formula	space group	functional	theoretical smallest direct gap [eV]
C₄H₆N₄O₄	R-3	r2SCAN+D4	3.402
Sr2CaB6O12	R-3	DFT (PBEsol)	5.459